| Crystal | Symmetry | Case | Theory | Remark | Result |
|---|---|---|---|---|---|
| wurtzite Al0.67Sc0.33N alloyed with Zn and Ti at 4.17% and 4.17% of the cation sites, respectively | - | relaxed lattice parameters and positions (zero stress), one Al28Sc16Ti2Zn2N48 SQS, no configurational averaging | LDA | not checked against measurements | a-axis lattice constant 3.263 angstrom; c 4.906 angstrom |
| a-InGaZnO (In:Ga:Zn = 4:2:3) | - | O atom (bonded to 3 In and 1 Zn at 1.92 to 2.22 Å), pristine, quenched model 5 | r2SCAN with semicore states | such values missed their lab check; a learned potential made the glass | ¹⁷O C_Q 2.36 MHz |
| InGaZnO4 (amorphous, low density, 5.53 g/cm³) | - | Zn atom (bonded to 4 O; 3.42 Å from the defect) at an O vacancy holding one H (charge -1; as H on metal; the missing O was bonded to 1 Ga and 2 Zn; nearest metals Ga at 1.6 Å, Zn at 2.4 Å, Zn at 2.8 Å, Zn at 3.3 Å and Ga at 3.3 Å) | r²SCAN | not checked against measurements; a learned potential made the glass; metals trap two of the electrons, and in HSE06 such forms are almost never as stable as charge +1; without the cell's charged background, about 0.2 eV higher per unit of positive charge; with the core hole its sign may differ | Zn 1s binding energy shift without final-state effects, relative to the Zn average in the defect-free film 0.03 eV; initial-state Zn 1s core-level binding energy shift relative to the same atom in the defect-free structure 0.24 eV |
| AlMe2Cl adsorbed on the bare Cu(111) surface | - | intact molecule, surface coverage 1.14 nm^-2 | r2SCAN+rVV10 | - | net Bader charge of the adsorbate 0.05 e; change in work function on adsorption (ΔΦ) -0.08 eV |
| adsorbed niobium cluster of 4 atoms on single-layer WSe2 | - | unreacted with the surface | rev-vdW-DF2 | the same calculation in r2SCAN+rVV10 missed its lab check | energy of the heaped or upright form less the flat-lying form -0.20 eV |
| ferroelectric orthorhombic hafnium oxide | - | F_O, 3-fold Hf-coordinated O site, mean distance 2.10 Å, total magnetic moment 1 μB for q = 0 and 0 μB for q = -1, metastable configuration for q = 0 | r²SCAN | one charge is never the lowest (negative U); such energies were too low in their lab check | E_abs for electron photoemission to the conduction band from q = -1 (vertical) 1.63 eV; vertical photoluminescence energy for hole capture at charge -1 3.31 eV |
| gaseous RhOF | - | name: fluorooxorhodium | PBE0-D3(BJ)//ωB97X-D3(BJ) | - | change in electronic energy from triplet to quintet 0.31 eV |
| atomic I adsorbed on Si-terminated C54-TiSi2(111) precovered with 15.4 Si per nm² | - | 1.36 nm² cell | RPBE//rev-vdW-DF2 | the same calculation in rev-vdW-DF2 missed its lab check on clean surfaces; the surface itself rearranges; the layer rearranges into a lower form than its reference; the layer is metastable | E_ads (negative if bound) -2.40 eV; change in E_ads with respect to the pristine surface (positive = less strongly bound) -0.43 eV |
| silicon carbide | P6_3mc | Si PKA, polytype 4H, site: one of the inequivalent positions, coordination: 4 C, cell: 192 atoms at 0 K, recoil direction: [0 1 -1 0.21], angle to bonded-neighbor direction: 68°, impact parameter: 1.7 Å to Si lying 2.6 Å ahead | r2SCAN molecular dynamics | not checked against measurements | total formation energy of the relaxed defects left by a recoil of 24.8 eV 14.27 eV |
| gaseous GaMe(NH2)2 | - | name: diamido(methyl)gallium | r2SCAN-D4//ωB97X-D3(BJ) | this method's mean absolute error is over its lab check's limit | first vertical ionization energy 8.40 eV |
| a-InGaZnO (In:Ga:Zn = 1:1:2) | - | In atom (bonded to 5 O; to 6 O without the defect; 2.34 Å from the defect) at an O vacancy (charge 0; the missing O was bonded to 2 In and 2 Zn; nearest metals Zn at 1.7 Å, In at 1.7 Å, In at 2.3 Å, Zn at 3.0 Å and Ga at 3.5 Å) | LAK on r2SCAN geometries | such values missed their lab check, which had only other elements; a learned potential made the glass; the structure isn't a minimum in HSE06 | ¹¹⁵In NQCC (C_Q) -231 MHz |
| V3B2 | P4/mbm | - | rev-vdW-DF2 | not checked against measurements | Gibbs free energy of formation at 200 °C (harmonic approximation) -0.704 eV/atom; Gibbs free energy of formation at 300 °C (harmonic approximation) -0.697 eV/atom; Gibbs free energy of formation at 400 °C (harmonic approximation) -0.690 eV/atom |